Simulation summary

In₃GaTe₂Se₂, 2D sheet by SCAN (remark: doubtful) -> E_vac − E_CBM 4.4 eV
RbSnCl3 [Amm2], (010) surface, 15.2 Å film by rev-vdW-DF2 (remark: doubtful: the cells may differ in a second way, such as a distortion that only some of them made, so their differences needn't come from the stated change) -> E_vac − E_CBM 3.1 eV
Cu4ZrS4 [I-42m], (001) surface, 21.4 Å film by MS0 -> E_vac − E_CBM 4.4 eV
BaSF(100) surface [#12], 11.7 Å thick by DFT (r2SCAN) -> E_vac − E_CBM 0.9 eV
InGa₅TeSe₅, 2D sheet by DFT-PBEsol (remark: doubtful) -> E_vac − E_CBM 3.9 eV
InAlPSb(010) surface [#9], 12.7 Å thick by PBEsol+D3(BJ) -> E_vac − E_CBM 3.9 eV
PtTeCl2, sheet by HISS -> E_vac − E_CBM 5.3 eV
AgPbI3 [Cmc21], sheet, 2 layers by rev-vdW-DF2 -> E_vac − E_CBM 4.0 eV
CsZnAs(010) surface [#12], 4.2 Å thick by DFT-PBEsol -> E_vac − E_CBM 3.1 eV
NaO(010) surface [#71], 14.5 Å thick by DFT (LDA) -> E_vac − E_CBM 2.6 eV
KAuO₂(100) surface [#63], 6.5 Å thick by DFT (r2SCAN) -> E_vac − E_CBM 3.0 eV
Cd3Zn2Te5 [I-4m2], (100) surface, 8.9 Å film by DFT-PBEsol -> E_vac − E_CBM 3.7 eV
In2AlN3 [I-4m2], (100) surface, 5.1 Å film by hybrid DFT (HSE06) -> E_vac − E_CBM 4.2 eV
BiSb3Se4Te2 [Cm], sheet, 1 layer by HSE03 (remark: doubtful) -> E_vac − E_CBM 4.6 eV
Hf₃TiS₂Se₆ [#5], 2D sheet, 2 monolayers by vdW-DF-C09 -> E_vac − E_CBM 5.5 eV
LiBa2AlS4 [P21/m], (100) surface, 13.7 Å film by DFT (r2SCAN) -> E_vac − E_CBM 3.1 eV
CsCoF₃(112̄0) surface [#194], 9.3 Å thick by DFT (r2SCAN) -> E_vac − E_CBM 3.5 eV
CdCN2 [I-42d], (110) surface, 6.9 Å film by DFT-PBEsol -> E_vac − E_CBM 3.5 eV
RbCrVCl₆, thin (112̄0)-oriented layer, ~9 Å thick, outermost Cl replaced by I by HSE12s -> E_vac − E_CBM 5.3 eV
La2AsSb [P4/mmm], (110) surface, 12.6 Å film by HISS+SOC (remark: doubtful: this k-mesh is coarse for a metal) -> E_vac − E_CBM 4.0 eV
MgSnSi2O6 [C2/c], (001) surface, 5.1 Å film by DFT (LDA) -> E_vac − E_CBM 2.7 eV
HfPt4S4Se6 [C2/m], sheet, 2 layers by rVV10 -> E_vac − E_CBM 5.0 eV
CdHg₄SSe₄(100) surface [#119], 6.4 Å thick by DFT (LDA) -> E_vac − E_CBM 4.7 eV
LaBrI₂(001) surface [#11], 15.0 Å thick by DFT (r2SCAN) -> E_vac − E_CBM 4.0 eV